We ran harmonic transition-state theory on optB88-vdW//rev-vdW-DF2 on the reaction AlH3(N(CH3)3)* → AlH2(N(CH3)3)* + H* on Al/Co-terminated CoAl(110) precovered with 3.3 CH2CHCH2 per nm² (surface cell area 0.91 nm²) (remark: the same calculation in rev-vdW-DF2 missed its lab check on clean surfaces' barriers; may be too fast, as any rise to the separated fragments isn't counted) and found that its base-10 logarithm of the forward reaction rate constant in s⁻¹ at 200 °C is 10.4, its base-10 logarithm of the forward reaction rate constant in s⁻¹ at 300 °C is 10.9, its base-10 logarithm of the forward reaction rate constant in s⁻¹ at 400 °C is 11.3 and its log10 of the probability of reaction per impinging gas molecule at 300 °C, provided the layer does not block it is 0.0. We ran harmonic transition-state theory on r²SCAN+rVV10//rev-vdW-DF2 on the reaction CH2CHCHC* → CHCHCHC* + H* on Co(0001) (remark: the same calculation in rev-vdW-DF2 missed its lab check on barriers) and found that its base-10 logarithm of the forward reaction rate constant in s⁻¹ at 200 °C is 9.4, its base-10 logarithm of the forward reaction rate constant in s⁻¹ at 300 °C is 10.0, its base-10 logarithm of the forward reaction rate constant in s⁻¹ at 400 °C is 10.4 and its log10 k_b (s⁻¹ per site, unit coverages) at 300 °C is 7.6. We ran harmonic transition-state theory on rev-vdW-DF2 on the reaction AlH3(N(CH3)3)* → AlH3* + N(CH3)3* on Al/Sc-terminated Al3Sc(111) precovered with 2.5 Me-amd per nm² (2.03 nm² cell, Me-amd: N,N'-dimethylacetamidinate) (remark: this method missed its lab check on clean surfaces' barriers; the layer rearranges into a higher form than its reference, and a lower one may exist; it may split as it lands; only an estimate, as no saddle converged; may be too fast, as any rise to the separated fragments isn't counted) and found that its base-10 logarithm of the forward reaction rate constant in s⁻¹ at 200 °C is 9.0, its base-10 logarithm of the forward reaction rate constant in s⁻¹ at 300 °C is 9.9 and its base-10 logarithm of the forward reaction rate constant in s⁻¹ at 400 °C is 10.5. When Al(C2H5)Cl2* → AlCl2* + C2H5* on Al-terminated Ni2Al3(10-11) is calculated with harmonic transition-state theory on RPBE//rev-vdW-DF2, the base-10 logarithm of the forward reaction rate constant in s⁻¹ at 200 °C is 2.2, the base-10 logarithm of the forward reaction rate constant in s⁻¹ at 300 °C is 3.9, the base-10 logarithm of the forward reaction rate constant in s⁻¹ at 400 °C is 5.2, the log10 k_b (s⁻¹ per site, unit coverages) at 300 °C is 5.1 and the log10 of the reaction probability per gas-surface collision at 300 °C is -0.4. We ran harmonic transition-state theory on r²SCAN+rVV10//rev-vdW-DF2 on the reaction PtF6* → PtF5* + F* on Si-terminated PtSi(011) (axes b < a < c) precovered with 5.1 F per nm² (1.58 nm² cell) (remark: the same calculation in rev-vdW-DF2 missed its lab check on clean surfaces' barriers; the surface itself rearranges; an adsorbed state may be short-lived; the barrier may be too high, as the path starts above the reactants' lowest state; the layer rearranges into a higher form than its reference, and a lower one may exist; a lower path, on which other bonds change too, may exist; may be too fast, as any rise to the separated fragments isn't counted; further bonds break past the saddle) and found that its base-10 logarithm of the forward reaction rate constant in s⁻¹ at 200 °C is 6.8, its base-10 logarithm of the forward reaction rate constant in s⁻¹ at 300 °C is 7.9 and its base-10 logarithm of the forward reaction rate constant in s⁻¹ at 400 °C is 8.7. When the reaction Rh(hfac)(CO)2* → Rh(CF3C(O)CC(CF3)O)(CO)2* + H* on Rh(211) precovered with 1.1 hfac per nm² (1.78 nm² cell, hfac: hexafluoroacetylacetonate) is calculated with harmonic transition-state theory on RPBE//rev-vdW-DF2 (remark: a lower path, on which other bonds change too, may exist; may be too fast, as any rise to the separated fragments isn't counted; the reactant is unbound in this method, so this means little), the base-10 logarithm of the forward reaction rate constant in s⁻¹ at 200 °C is -4.0, the base-10 logarithm of the forward reaction rate constant in s⁻¹ at 300 °C is -0.8 and the base-10 logarithm of the forward reaction rate constant in s⁻¹ at 400 °C is 1.4. We ran harmonic transition-state theory on rev-vdW-DF2 on Ta(CH3)3(NH2)Cl2(ads) → Ta(CH3)3Cl2(ads) + NH2(ads) on ε-TaN(10-11) (N termination) (remark: this method missed its lab check on barriers; a bond is so stretched that an adsorbate may be little more than its pieces; a pose with a barely broken bond is lower; the barrier may be too low, as DFT didn't follow the whole path) and found that its base-10 logarithm of the forward reaction rate constant in s⁻¹ at 200 °C is 12.0, its base-10 logarithm of the forward reaction rate constant in s⁻¹ at 300 °C is 12.2 and its base-10 logarithm of the forward reaction rate constant in s⁻¹ at 400 °C is 12.4. We ran harmonic transition-state theory on RPBE//rev-vdW-DF2 on the loss of one F atom from adsorbed RuF5 to the Ru(0001) surface, leaving RuF4* and F*, at an oxygen precoverage of 9.8 atoms per nm² (surface cell area 1.02 nm²) (remark: may be too fast, as any rise to the separated fragments isn't counted) and found that its base-10 logarithm of the forward reaction rate constant in s⁻¹ at 200 °C is -5.4, its base-10 logarithm of the forward reaction rate constant in s⁻¹ at 300 °C is -2.3, its base-10 logarithm of the forward reaction rate constant in s⁻¹ at 400 °C is -0.2 and its log10 of the probability of reaction per impinging gas molecule at 300 °C, provided the layer does not block it is -14.0.